La₄Ir₂I₃ [P-3m1, no. 164] / vdW-DF3-opt2 / formation energy per atom: -1.2 eV atom⁻¹
TlGaSe₂ (thallium gallium diselenide) [I4/mcm, no. 140] / r²SCAN+rVV10 / formation energy per atom: -0.7 eV atom⁻¹
Ag₂HgGeTe₃Se [Cm, no. 8] / r²SCAN+rVV10 / formation energy per atom: -0.1 eV atom⁻¹
ScNi₂Ge [P6₃/mmc, no. 194] / r2SCAN meta-GGA / formation energy per atom: -0.6 eV atom⁻¹
Sc₆Ni₂N [P2₁/c, no. 14] / r2SCAN meta-GGA / formation energy per atom: -0.7 eV atom⁻¹
scheelite-type yttrium chromate(V) / r²SCAN+U / formation energy per atom: -2.8 eV atom⁻¹
YMn₂Si₂ [I4/mmm, no. 139] / r2SCAN meta-GGA / formation energy per atom: -0.6 eV atom⁻¹
MnTiO₄ [P2₁/c, no. 14] / r²SCAN+U / formation energy per atom: -2.5 eV atom⁻¹
VMo₂O₆ [Pmn2₁, no. 31] / r²SCAN+U / formation energy per atom: -2.2 eV atom⁻¹
Sc₅Ge₂ [C2/c, no. 15] / r2SCAN meta-GGA / formation energy per atom: -0.6 eV atom⁻¹
Ge₅Te₆ [R-3m, no. 166] / r²SCAN+D4 / formation energy per atom: 0.0 eV atom⁻¹
GaPO₄ (gallium phosphate) [I-4, no. 82] / r2SCAN meta-GGA / formation energy per atom: -2.3 eV atom⁻¹; vs lab value: GaPO4 (trigonal, P3121): formation enthalpy -1413 kJ/mol
Sr2ZnGe2O7 [P-421m] / HSE06 hybrid DFT / formation energy per atom: -2.3 eV atom⁻¹
Mg₂CrO₄ [Fd-3m, no. 227] / r²SCAN+U / formation energy per atom: -2.6 eV atom⁻¹
ZrMoN₂ [P6₃/mmc, no. 194] / r2SCAN meta-GGA / formation energy per atom: -0.9 eV atom⁻¹
ScSnH [P-6m2, no. 187] / r2SCAN meta-GGA / formation energy per atom: -0.6 eV atom⁻¹